With hybrid DFT (HSE06), we obtain for V2Ru3Zn [P4/mmm] a DOS within ~0.4 eV of EF of 0.419 states/eV per atom.
Calculations on PtB [P6_3/mmc, #194] with HISS yield a DOS within ~0.2 eV of EF of 0.281 states/eV per atom and a mean Fermi velocity ⟨vF⟩ of 8.555 10⁵ m/s.
With DFT (PBEsol), we obtain for PbSn [Pmna] a DOS within ~0.2 eV of EF of 0.199 states/eV per atom.
With PET-MAD-S 1.6 (machine-learned potential), we obtain for InAlBAs3 [Cm, #8] a softest optical mode frequency at q = 0 (negative if unstable) of 76.55 cm⁻¹, a lattice thermal conductivity at 300 K, averaged over x, y and z of 22.66 W/m·K and a Tr(κL)/3 at 300 K with zero isotopic mass variance of 22.77 W/m·K.
Calculations on TaPd2Al [Cmmm, #65] with HISS+SOC yield a calculated energy gap of 0.0 eV.
With DFT (LDA), we obtain for Cu3Au-type HfIr3 a DOS within ~0.2 eV of EF of 0.672 states/eV per atom and a mean Fermi velocity ⟨vF⟩ of 5.238 10⁵ m/s.
With rMS-RPBEl, we obtain for Ba2SrAl2MoO9 [P-3m1, #164] a volume of 12 Å³ per atom.
Calculations on Ru4NiPt3P4 [P-43m] with WC yield a calculated energy gap of 0.0 eV.